DFT results

With GGA-PBEsol, we obtain for cubic CoHfIrSc in F-43m (biaxial ε∥ = -1%, (110) plane) a density of states within about 0.2 eV of the Fermi level of 0.640 states/eV per atom, a mean Fermi velocity of 3.693 10⁵ m/s, a spin polarisation near the Fermi level of 0.54 %, a largest spin moment on one atom of 0.829 μB, a magnetocrystalline anisotropy (positive for an easy axis) of -0.013 meV/atom and a magnetocrystalline anisotropy per volume (positive for an easy axis) of -0.132 MJ/m³.
Calculations on tetragonal La2Ni3Sb4Zn in P-4m2 (-1% uniaxial strain parallel to [110]) with AM05 (remark: doubtful: the average over energy may be far from the value at the Fermi level itself, and can even change the other way) yield a density of states within about 0.2 eV of the Fermi level of 0.396 states/eV per atom.
With LDA, we obtain for tetragonal FeNiPd2 in P4/mmm (biaxial ε∥ = -1%, (001) plane) a density of states within about 0.2 eV of the Fermi level of 0.894 states/eV per atom, a spin polarisation near the Fermi level of -63.00 %, a largest spin moment on one atom of 2.995 μB, a magnetocrystalline anisotropy (positive for an easy axis) of -0.032 meV/atom, a magnetocrystalline anisotropy per volume (positive for an easy axis) of -0.394 MJ/m³ and an orbital moment of the most magnetic element of 0.097 μB.
Calculations on La3RuSn in Pm-3m with HSE12s yield a density of states within about 0.2 eV of the Fermi level of 0.410 states/eV per atom.
With HSE, we obtain for rhombohedral AgCu5 in R32 a density of states within about 0.2 eV of the Fermi level of 0.249 states/eV per atom.
With r2SCAN+D3(BJ), we obtain for tetragonal AuF4Rb in P4/mmm a density of states within about 0.2 eV of the Fermi level of 0.154 states/eV per atom.
Calculations on tetragonal C2TiZr2 in P4/mbm with r²SCAN yield a density of states within about 0.2 eV of the Fermi level of 0.787 states/eV per atom.
With r²SCAN, we obtain for tetragonal ordered Sn0.5Ge1.5Pb3 in I-4m2 a density of states within about 0.2 eV of the Fermi level of 0.198 states/eV per atom.